crystal & case & method & remark & result \\
\hline
bare Mo(110) slab & reaction Hf(NMe2)4 → Hf(NMe2)3* + NMe2* (Hf(NMe2)4 = tetrakis(dimethylamido)hafnium), 1.12 nm² supercell, gas pressure 10 Pa & transition-state theory on r2SCAN+rVV10 & this method missed its lab check on sticking probabilities; a higher saddle may lie on the way; the product can fall back, so it assumes a further step that takes 1 s; with estimated vibrations & log10 of the net rate per site in s⁻¹, ignoring competing reactions (150 °C) 2.8; log10 of the net rate per site in s⁻¹, ignoring competing reactions (250 °C) 2.3; log10 of the net rate per site in s⁻¹, ignoring competing reactions (350 °C) 2.0; log10 of the net rate per site in s⁻¹, ignoring competing reactions (450 °C) 1.7 \\
amorphous InGaZnO4 & O atom (neighbours Zn at 1.97 Å (which has 4 O), Ga at 1.99 Å (5 O), In at 2.13 Å (5 O), Zn at 2.16 Å (5 O)), defect-free, melt-quenched sample 2 & r2SCAN & not checked against measurements; a learned potential made the glass & initial-state O 1s binding-energy shift (relative to its element's mean in the defect-free film) -0.09 eV \\
hydroxylated monoclinic HfO2(-111) surface (2.3 terminal OH/nm², 2.3 bridging OH/nm²) & O atom (in C3H9HfNO; bonded to H and Hf, and to Hf of the surface) of the adsorbed product of the step (O)2Hf(NEtMe)2* + H2O → (O)2Hf(NEtMe)(OH)* + HNEtMe (earlier: Hf(NEtMe)4 binds at O-H and loses NEtMe as HNEtMe, then the grafted group loses NEtMe as HNEtMe to another O-H), 0.76 nm⁻² coverage & r2SCAN+rVV10 & the product may have lower forms & bond length O-H 0.96 Å; bond length O-Hf 2.13 Å; bond length O-Hf (to the surface) 2.18 Å; height above the adsorbate-free surface's top heavy atom 0.4 Å \\
TaF3⁺ + OH⁻ channel in the electron-impact ion-pair dissociation of gas-phase TaF3(OH) & - & B2GP-PLYP-D3(BJ)//ωB97X-D3(BJ) & not checked against measurements & thermochemical threshold energy at 0 K 11.20 eV \\